formula & case & functional & remark & result \\
\hline
amorphous Al$_2$O$_3$ with 7.2 OH groups/nm² & N atom (bonded to 2 C and Si) of intact adsorbed SiH2(NEt2)2, coverage 0.45 per nm² & PBEsol ΔSCF on r²SCAN+rVV10 geometries & not checked against measurements; one small patch, and a learned potential made the glass; the surface is metastable, as it has a lower form & core-level N 1s binding-energy shift (relative to N bonded to 2 C and Si in gaseous SiH2(NEt2)2) 0.16 eV \\
clean RuAl(110) surface & N atom (in C2H5N; bonded to 2 C, and to Al and Ru of the surface) of reacted Ta(NMe2)5 (split into C8H24N4Ta (on Al and Ru), C2H5N (on Al and Ru) and H (on Ru)), coverage 1.00 per nm² & PBEsol ΔSCF on r²SCAN+rVV10 geometries & not checked against measurements; other products may be lower & core-level N 1s binding-energy shift (relative to N bonded to 2 C and Ta in gaseous Ta(NMe2)5, a mean over 5 such atoms, after adding the adsorbate-free surface's work function) 0.78 eV \\
bare AlN(10-10) & N atom (in C10H24N3W; bonded to C and W, and to Al of the surface) of reacted W(NtBu)2(NMe2)2 (split into C10H24N3W (on Al and N) and C2H6N (on Al)), coverage 0.59 per nm² & PBEsol ΔSCF on r²SCAN+rVV10 geometries & not checked against measurements; other products may be lower & core-level N 1s binding-energy shift (relative to N bonded to C and W in gaseous W(NtBu)2(NMe2)2) 0.48 eV \\
Si(001) with an overlayer of Si$_2$N$_2$O & N atom (bonded to 3 Si at 1.69 to 1.78 Å; 4.3 Å from the defect's centre; 1.7 Å into the amorphous Si2N2O from the interface) at an N vacancy (charge +1; 0.7 Å into the amorphous Si2N2O from the interface) in a stack & r²SCAN ΔSCF on HSE06 geometries & atoms' shifts narrowly missed their lab check; one small model of the interface; atoms move off their sites; not converged with the cell's size & core-level N 1s binding-energy shift (relative to the mean line inside the amorphous Si2N2O without the defect) -0.21 eV \\
fluorinated (001) surface of monoclinic HfO$_2$ with a bridging F coverage of 7.6 nm⁻² & N atom (bonded to 2 C and Hf; one of 2 alike) of intact adsorbed Hf(NMe2)4, coverage 0.95 per nm² & r²SCAN ΔSCF on r²SCAN+rVV10 geometries & not checked against measurements; one of several forms of this termination; the surface is metastable, as it has a lower form & core-level N 1s binding-energy shift (relative to N bonded to 2 C and Hf in gaseous Hf(NMe2)4) 0.33 eV; initial-state part of the N 1s shift (relative to N bonded to 2 C and Hf in gaseous Hf(NMe2)4) 1.21 eV; final-state (screening) part of the N 1s shift (relative to N bonded to 2 C and Hf in gaseous Hf(NMe2)4) -0.88 eV \\
bare Ge(100), with buckled dimers (p(2×2)) & N atom (bonded to H, N and C) of intact adsorbed benzotriazole, coverage 0.78 per nm² & PBEsol ΔSCF on r²SCAN+rVV10 geometries & not checked against measurements; less sure, as electrons probably drifted into a level that the hole pulls down & core-level N 1s binding-energy shift (relative to N bonded to H, C and N in gaseous benzotriazole) -0.62 eV \\
hydroxylated rutile SnO$_2$(110) (OH_t 4.7 nm⁻², OH_br 4.7 nm⁻²) & N atom (in H3N2; bonded to H and N, and to Sn of the surface; accepting 2 H bonds from O) of the adsorbed product of the step OH* + N2H4 → NHNH2* + H2O, coverage 0.78 per nm² & PBEsol ΔSCF on r²SCAN+rVV10 geometries & not checked against measurements; the product may have lower forms & core-level N 1s binding-energy shift (relative to N bonded to 2 H and N in gaseous N2H4) -1.90 eV \\
Al2SiO5 on GaN(0001) & N atom (bonded to 1 Si at 1.89 Å and 3 Ga at 1.97 to 1.98 Å; bonded to the added Si; 1.6 Å into the GaN from the interface at the Ga face (0001) of GaN) at a Ga dangling bond (backed by three N) with Si in place of the Ga (charge 0; 0.7 Å into the GaN from the interface at the Ga face (0001) of GaN) in a stack & HSE06 ΔSCF & atoms' shifts narrowly missed their lab check; one small model of the interface & core-level N 1s binding-energy shift (relative to the same atom without the defect) 0.14 eV \\